Relaxed structures from a DFT study of NH2 adsorbed on Ru/Si-terminated CsCl-type RuSi(110) precovered with 6.2 N per nm²

They can include metastable forms and reference structures, such as a clean host or a free molecule. Learned potentials proposed many of the starting structures, and made any amorphous part.

A slab (H2N7Ru32Si32), relaxed in rev-vdW-DF2 with the first 32 atoms held:
73
Lattice="10.1525 0 0 -3.3842 9.5719 0 0 0 22.5" pbc="T T F"
Ru 0.846 1.196 6
Si 3.384 1.196 6
Ru 5.922 1.196 6
Si 8.46 1.196 6
Si 0 3.59 6
Ru 2.538 3.59 6
Si 5.076 3.59 6
Ru 7.614 3.59 6
Ru -0.846 5.982 6
Si 1.692 5.982 6
Ru 4.23 5.982 6
Si 6.768 5.982 6
Si -1.692 8.375 6
Ru 0.846 8.375 6
Si 3.384 8.375 6
Ru 5.922 8.375 6
Si 0 0 8.072
Ru 2.538 0 8.072
Si 5.076 0 8.072
Ru 7.614 0 8.072
Ru -0.846 2.393 8.072
Si 1.692 2.393 8.072
Ru 4.23 2.393 8.072
Si 6.768 2.393 8.072
Si -1.692 4.786 8.072
Ru 0.846 4.786 8.072
Si 3.384 4.786 8.072
Ru 5.922 4.786 8.072
Ru -2.538 7.179 8.072
Si 0 7.179 8.072
Ru 2.538 7.179 8.072
Si 5.076 7.179 8.072
Ru 5.901 1.213 9.992
Ru 2.524 3.556 10.025
Ru 7.585 3.566 10.027
Ru 0.823 1.148 10.121
Si 3.396 1.203 10.135
Si 8.435 1.241 10.136
Si 5.072 3.576 10.15
Ru -0.826 5.977 10.061
Ru 4.213 5.996 10.146
Ru 5.943 8.349 10.141
Ru 0.876 8.409 10.055
Si 3.32 8.396 10.147
Si -0.008 3.599 10.165
Si 6.836 5.946 10.165
Si 1.685 5.999 10.206
Si -1.639 8.324 10.162
Ru 7.497 0.113 12.061
Ru 4.181 2.424 12.085
Ru 9.28 2.462 12.093
Ru 0.916 4.715 12.077
Ru 5.935 4.802 12.113
Si 4.82 7.447 12.136
Ru -0.843 9.543 12.111
Si 9.857 0.214 12.23
Si 1.708 2.385 12.161
Ru 2.463 7.175 12.168
Ru -2.396 7.069 12.262
Si 3.426 4.772 12.398
Si 6.817 2.634 12.621
Si 1.534 9.488 12.558
Si -0.006 7 13.017
N 5.923 1.227 13.14
Si -1.47 4.861 13.069
N 5.957 6.539 13.066
N -2.461 8.911 13.079
N 7.996 3.395 13.642
N 1.031 8.224 13.633
N -0.113 5.523 13.9
N 3.174 5.836 13.857
H 3.98 6.148 14.412
H 2.353 5.67 14.451

A slab (H2N7Ru32Si32), relaxed in rev-vdW-DF2 with the first 32 atoms held:
73
Lattice="10.1525 0 0 -3.3842 9.5719 0 0 0 22.5" pbc="T T F"
Ru 0.846 1.196 6
Si 3.384 1.196 6
Ru 5.922 1.196 6
Si 8.46 1.196 6
Si 0 3.59 6
Ru 2.538 3.59 6
Si 5.076 3.59 6
Ru 7.614 3.59 6
Ru -0.846 5.982 6
Si 1.692 5.982 6
Ru 4.23 5.982 6
Si 6.768 5.982 6
Si -1.692 8.375 6
Ru 0.846 8.375 6
Si 3.384 8.375 6
Ru 5.922 8.375 6
Si 0 0 8.072
Ru 2.538 0 8.072
Si 5.076 0 8.072
Ru 7.614 0 8.072
Ru -0.846 2.393 8.072
Si 1.692 2.393 8.072
Ru 4.23 2.393 8.072
Si 6.768 2.393 8.072
Si -1.692 4.786 8.072
Ru 0.846 4.786 8.072
Si 3.384 4.786 8.072
Ru 5.922 4.786 8.072
Ru -2.538 7.179 8.072
Si 0 7.179 8.072
Ru 2.538 7.179 8.072
Si 5.076 7.179 8.072
Ru 5.91 1.21 9.979
Ru 7.607 3.576 10.043
Ru 0.855 8.43 10.019
Ru 0.832 1.174 10.11
Si 3.393 1.185 10.128
Si 8.431 1.232 10.14
Ru 2.549 3.581 10.057
Si 5.089 3.567 10.146
Ru -0.786 6.01 10.131
Ru 4.243 5.994 10.111
Si -1.662 8.357 10.148
Si 3.332 8.383 10.116
Ru 5.909 8.381 10.146
Si -0.005 3.625 10.234
Si 1.678 5.93 10.179
Si 6.839 5.92 10.187
Ru 7.424 0.087 12.062
Ru 4.215 2.36 12.054
Ru 9.269 2.434 12.115
Ru 5.895 4.77 12.146
Ru 2.402 7.171 12.069
Ru -0.866 9.536 12.112
Si 9.8 0.197 12.204
Si 1.721 2.308 12.174
Ru 0.982 4.652 12.186
Si 3.391 4.755 12.189
Ru -2.49 7.141 12.195
Si 4.713 7.403 12.199
Si 1.507 9.471 12.511
Si 6.803 2.606 12.703
Si -0.181 6.766 12.803
N 5.961 6.538 13.022
N -2.512 8.935 13.088
N 5.878 1.185 13.2
N 0.842 8.075 13.341
N 8.081 3.174 13.724
N -0.162 5.396 13.853
Si -1.624 4.697 14.242
N 7.759 5.287 15.615
H 6.829 4.97 15.878
H -2.186 6.219 15.966

A slab (H2N7Ru32Si32), relaxed in rev-vdW-DF2 with the first 32 atoms held:
73
Lattice="10.1525 0 0 -3.3842 9.5719 0 0 0 22.5" pbc="T T F"
Ru 0.846 1.196 6
Si 3.384 1.196 6
Ru 5.922 1.196 6
Si 8.46 1.196 6
Si 0 3.59 6
Ru 2.538 3.59 6
Si 5.076 3.59 6
Ru 7.614 3.59 6
Ru -0.846 5.982 6
Si 1.692 5.982 6
Ru 4.23 5.982 6
Si 6.768 5.982 6
Si -1.692 8.375 6
Ru 0.846 8.375 6
Si 3.384 8.375 6
Ru 5.922 8.375 6
Si 0 0 8.072
Ru 2.538 0 8.072
Si 5.076 0 8.072
Ru 7.614 0 8.072
Ru -0.846 2.393 8.072
Si 1.692 2.393 8.072
Ru 4.23 2.393 8.072
Si 6.768 2.393 8.072
Si -1.692 4.786 8.072
Ru 0.846 4.786 8.072
Si 3.384 4.786 8.072
Ru 5.922 4.786 8.072
Ru -2.538 7.179 8.072
Si 0 7.179 8.072
Ru 2.538 7.179 8.072
Si 5.076 7.179 8.072
Ru 5.873 1.162 10.022
Ru 0.858 8.351 10.023
Ru 0.868 1.173 10.119
Si 3.4 1.202 10.13
Si 8.464 1.257 10.124
Ru 2.539 3.576 10.052
Si 5.1 3.575 10.148
Ru 7.564 3.553 10.055
Ru -0.839 5.968 10.089
Ru 4.208 5.994 10.055
Si -1.652 8.355 10.145
Ru 5.945 8.395 10.097
Si 0.023 3.637 10.199
Si 1.685 6.009 10.197
Si 6.803 5.974 10.162
Si 3.402 8.376 10.197
Ru 7.531 0.162 12.078
Si 1.726 2.377 12.143
Ru -0.819 2.488 12.101
Ru 4.217 2.452 12.07
Ru 0.991 4.767 12.139
Si 3.424 4.87 12.094
Ru 5.893 4.922 12.13
Ru 2.499 7.263 12.149
Ru -0.755 9.541 12.102
Si 9.871 0.211 12.201
Ru -2.411 7.115 12.234
Si 5.099 0.168 12.521
Si 6.841 2.768 12.691
Si 0.066 7.086 12.881
Si -1.415 4.978 13.045
N -2.424 8.94 13.046
N 5.987 6.635 13.096
Si 4.675 7.752 13.146
N 5.968 1.429 13.364
N 0.93 8.479 13.432
N 8.123 3.484 13.604
N -0.089 5.69 13.88
N 3.448 7.126 14.256
H 3.548 6.215 14.712
H 2.832 7.746 14.791

A slab (H2N7Ru32Si32), relaxed in rev-vdW-DF2 with the first 32 atoms held:
73
Lattice="10.1525 0 0 -3.3842 9.5719 0 0 0 22.5" pbc="T T F"
Ru 0.846 1.196 6
Si 3.384 1.196 6
Ru 5.922 1.196 6
Si 8.46 1.196 6
Si 0 3.59 6
Ru 2.538 3.59 6
Si 5.076 3.59 6
Ru 7.614 3.59 6
Ru -0.846 5.982 6
Si 1.692 5.982 6
Ru 4.23 5.982 6
Si 6.768 5.982 6
Si -1.692 8.375 6
Ru 0.846 8.375 6
Si 3.384 8.375 6
Ru 5.922 8.375 6
Si 0 0 8.072
Ru 2.538 0 8.072
Si 5.076 0 8.072
Ru 7.614 0 8.072
Ru -0.846 2.393 8.072
Si 1.692 2.393 8.072
Ru 4.23 2.393 8.072
Si 6.768 2.393 8.072
Si -1.692 4.786 8.072
Ru 0.846 4.786 8.072
Si 3.384 4.786 8.072
Ru 5.922 4.786 8.072
Ru -2.538 7.179 8.072
Si 0 7.179 8.072
Ru 2.538 7.179 8.072
Si 5.076 7.179 8.072
Ru 0.843 1.224 10.048
Ru 5.96 1.205 10.014
Ru 2.549 3.616 10.048
Ru 7.601 3.583 10.034
Ru 0.864 8.435 10.049
Si 3.398 1.191 10.136
Si 5.085 3.561 10.139
Ru -0.818 5.998 10.076
Ru 4.26 5.981 10.111
Si 3.326 8.39 10.139
Ru 5.92 8.357 10.101
Si 8.477 1.191 10.215
Si -0.002 3.607 10.168
Si 6.825 5.939 10.164
Si 1.665 5.956 10.187
Si -1.673 8.347 10.159
Ru 7.457 0.062 12.132
Ru 4.171 2.39 12.053
Ru 9.257 2.442 12.116
Ru 0.899 4.685 12.135
Ru 5.923 4.779 12.13
Ru 2.445 7.148 12.09
Si 4.777 7.363 12.091
Ru -0.954 9.545 12.107
Si 1.604 2.299 12.171
Si 3.364 4.746 12.151
Ru -2.456 7.097 12.244
Si 6.706 2.509 12.602
Si 1.399 9.419 12.612
Si -1.624 4.722 13.018
Si -0.087 6.891 12.982
Si 9.64 0.399 13.121
N 5.937 6.55 13.082
N -2.531 8.925 13.101
N 5.756 1.162 13.218
N 1.112 7.986 13.558
N 7.772 3.333 13.701
N -0.308 5.433 13.862
N 4.997 9.469 14.264
H 5.027 8.556 14.726
H 7.871 0.59 14.821
